| Formula | Case | Method | Remark | Result |
|---|---|---|---|---|
| gaseous SnCl2(thf) | name: dichloro(tetrahydrofuran)tin | ωB97M-V without VV10//ωB97X-D3(BJ) | not checked against measurements | static electronic polarizability (αxx + αyy + αzz)/3 18.0 Å3 |
| amorphous phase of In-Ga-Zn-O with 1:3:2 cation stoichiometry | O atom (bonded to 1 In and 3 Zn; 3.56 Å from the defect) at interstitial H (charge -1; as a hydroxyl; nearest metals Ga at 2.4 Å, Zn at 2.5 Å, In at 3.1 Å, Ga at 3.4 Å and Zn at 3.7 Å) | LAK on r2SCAN geometries | such values missed their lab check; a learned potential made the glass; it may ionize in a larger cell; metals trap two of the electrons, and in HSE06 such forms are almost never as stable as charge +1 | ¹⁷O NMR quadrupolar coupling parameter C_Q -2.55 MHz |
| wurtzite Ga0.75Sc0.25N with B on 4.17% of the cation sites | stress-free, one quasi-random Ga34Sc12B2N48 cell, single domain | hybrid DFT (HSE06) | not checked against measurements | piezoelectric stress coefficient e33 1.42 C/m²; piezoelectric stress coefficient e31 -0.48 C/m²; piezoelectric stress coefficient e15 -0.22 C/m²; e31,f piezoelectric coefficient of a substrate-clamped film -1.10 C/m² |
| the reaction Ru(Me-amd)* → Ru(CH3NC(CH3)NCH2)* + H* on Ru(10-15) | Me-amd: N,N'-dimethylacetamidinate | harmonic transition-state theory on RPBE//rev-vdW-DF2 | - | log10 of the forward rate constant in s⁻¹ at 200 °C 9.2; log10 of the forward rate constant in s⁻¹ at 300 °C 9.9; log10 of the forward rate constant in s⁻¹ at 400 °C 10.3; common logarithm of the rate constant of the back reaction in s⁻¹ per site, at 300 °C and unit coverages 5.1 |
| two-atom system of uncharged La and Hf in free space | lowest electronic state found, spin-unrestricted | scalar-relativistic ωB97M-V | unlike r2SCAN's | net number of unpaired electrons at 0.7 Å 3 |
| ferroelectric orthorhombic ZrO2 | zirconium-site sodium (NaZr) | DFT (r2SCAN) | this charge state isn't settled | QTAIM charge of the Na atom with the defect in the +1 charge state 0.87 e |
| antipolar orthorhombic (Pbca) HfO2 with Sc on 6.25% of the cation sites and compensating vacancies on 1.56% of the O sites | clamped to the polar phase's (001) plane at -3% biaxial strain, in its own lowest orientation, one quasi-random Hf30Sc2O63 cell | DFT (r2SCAN) | not checked against measurements | computed VBM–CBM gap (counting any defect levels) 4.1 eV |
| Ti_5 on bare Si(100)-p(2×2) featuring buckled surface dimers, no passivation | lowest form found, unreacted with the surface | r2SCAN+rVV10 | this method missed its lab check; may include a change of the surface itself; an atom lies within the surface; a larger cell may hold a lower, longer shape; rests on an intact structure that is metastable against reacting with the surface; the flat form isn't level | E_(N−1) + E1 − EN (adsorbed clusters and isolated adatom) -0.27 eV |